First-principles data

cubic HfO₂ by DFT (PBE) (remark: without LO-TO splitting) => highest optical phonon frequency at Γ 568 cm⁻¹; vs expt.: HfO2 (monoclinic, P21/c): highest zone-centre phonon = 774 cm⁻¹ (highest Raman-active mode, Raman spectroscopy)